First-principles data

1. triclinic Zn$_{4}$Hf$_{3}$SnO$_{12}$ [P$\bar{1}$]: MACE-MPA-0 (machine-learned potential) (remark: doubtful: the cell and its end members may not have kept one structure) formation energy referenced to the Pnma phases of ZnHfO$_{3}$ and ZnSnO$_{3}$ 1.304 meV per atom
2. Zn2HfSnO6 [P21/c]: LAK (remark: doubtful: it includes the strain energy of another functional's geometry) formation energy referenced to the Pnma phases of ZnHfO$_{3}$ and ZnSnO$_{3}$ 0.036 meV per atom